AgGa6Sn (P-1) by DFT-r2SCAN → N(EF) 0.36 per eV per atom
Cr3IrV4 (P4/mmm) by DFT-r2SCAN → N(EF) 0.33 per eV per atom
Fe3MgMn3P4 (P-6m2) by DFT-r2SCAN → N(EF) 0.29 per eV per atom
Co4IrTi5 (P4/mmm) by DFT-r2SCAN → N(EF) 0.53 per eV per atom